DFT results

Formula	System	Theory	W–F bond distance [Å]	Shortest bond length from W to oxo [Å]	Longest bond length from W to oxo [Å]	Bond length R(W–OH) [Å]	W–OH2 bond length [Å]
WO2F(OH)2(H2O)⁻ (aq)	geometry: distorted octahedral, multiplicity: 1	B3LYP-D4/C-PCM with no outer waters	2.038	1.745	1.750	1.963	2.478